formula	system	method	remark	TS Mo···Br distance (bond cleavage) [Å]	modulus of the imaginary harmonic frequency of the transition structure on a rigid slab [cm⁻¹]	net adsorbate charge at the transition state from Bader analysis [e]	E_ZPE(TS) − E_ZPE(IS) [eV]
dissociation of adsorbed MoBr2 into adsorbed MoBr and Br on Mo/N-terminated β-Mo2N(001)	-	rev-vdW-DF2	-	3.19	58	-0.70	-0.01
the reaction MoO2Br2* → MoO2Br* + Br* on Mo(110) precovered with 6.2 O per nm²	1.12 nm² cell	rev-vdW-DF2	the layer rearranges into a higher form than its reference, and a lower one may exist	3.58	24	-2.23	-0.01